Crystal	Case	Functional	Remark	Result
reaction SiH3N(CH3)2* → N(CH3)2* + SiH3* on Ru/Si-terminated CsCl-type RuSi(110) precovered with 7.2 Cl per nm²	simulation cell of 0.97 nm² in the surface plane	RPBE//rev-vdW-DF2	the surface itself rearranges; the layer rearranges into a higher form than its reference, and a lower one may exist; the barrier may be too high, as the path starts above the reactants' lowest state; only an estimate, as no saddle converged; the reactant is unbound in this method, so this means little	energy barrier for the surface reaction from the adsorbed initial state 3.58 eV
dissociation of adsorbed CH$_3$CH$_2$I into adsorbed C$_2$H$_5$ and I on CH$_2$CHCHCH$_2$-precovered Ru(0001) (2.0 CH$_2$CHCHCH$_2$ per nm²)	simulation cell of 1.02 nm² in the surface plane	r²SCAN+rVV10//rev-vdW-DF2	the same calculation in rev-vdW-DF2 missed its lab check on clean surfaces' barriers; the barrier may be too low, as DFT didn't follow the whole path; the top lies below the separated reactants or products	energy barrier for the surface reaction from the adsorbed initial state -0.02 eV; activation energy of the reverse reaction from the separately adsorbed products 1.90 eV
H-elimination step cyclo[C(CH$_3$)(O)CHCHCHCH]* → cyclo[C(CH$_3$)(O)CHCCHCH]* + H* on an Rh(100) slab	-	rev-vdW-DF2	this method missed its lab check	energy barrier for the surface reaction from the adsorbed initial state 0.90 eV
reaction Ir(EtCp)(cod)* → Ir(cod)* + (EtCp)* on Ir(211) precovered with 7.7 CO per nm²	1.82 nm² cell, cod: 1,5-cyclooctadiene	RPBE//rev-vdW-DF2	DFT didn't follow the whole path; the reactant is unbound in this method, so this means little	energy barrier for the surface reaction from the adsorbed initial state 1.41 eV
surface step Si$_3$H$_8$* → SiH$_3$SiH$_2$* + SiH$_3$* on Si-terminated tetragonal MoSi$_2$(112) with a preadsorbed Br coverage of 6.5 nm⁻²	simulation cell of 1.24 nm² in the surface plane	rev-vdW-DF2	this method missed its lab check on clean surfaces' barriers; the surface itself rearranges; the layer has a lower arrangement that the search missed; the barrier may be too high, as the path starts above the reactants' lowest state; the layer rearranges into a higher form than its reference, and a lower one may exist	energy barrier for the surface reaction from the adsorbed initial state 1.79 eV
the reaction Mo(CH2CHCH2)Cp(CO)2* → MoCp(CO)2* + CH2CHCH2* on Mo(110) precovered with 11.4 O per nm²	1.75 nm² cell	RPBE//rev-vdW-DF2	the layer rearranges into a higher form than its reference, and a lower one may exist; the layer has a lower arrangement that the search missed; the reactant is unbound in this method, so this means little	energy barrier for the surface reaction from the adsorbed initial state 0.45 eV
reaction SiH$_3$N(CH$_3$)$_2$* → N(CH$_3$)$_2$* + SiH$_3$* on Si-terminated tetragonal WSi$_2$(112) precovered with 4.8 CH$_3$ per nm²	simulation cell of 1.24 nm² in the surface plane	r²SCAN+rVV10//rev-vdW-DF2	the same calculation in rev-vdW-DF2 missed its lab check on clean surfaces' barriers; the layer rearranges into a higher form than its reference, and a lower one may exist	energy barrier for the surface reaction from the adsorbed initial state 1.09 eV; TS energy vs. gas-phase reactant 0.75 eV
reaction Ni(tmeda)(C2H5)Cl* → Ni(tmeda)(C2H4)Cl* + H* on Al-terminated Ni2Al3(10-11)	tmeda: tetramethylethylenediamine	optB88-vdW//rev-vdW-DF2	the same calculation in rev-vdW-DF2 missed its lab check; a bond is so stretched that an adsorbate may be little more than its pieces; a pose with a barely broken bond is lower; further bonds break past the saddle	energy barrier for the surface reaction from the adsorbed initial state 1.55 eV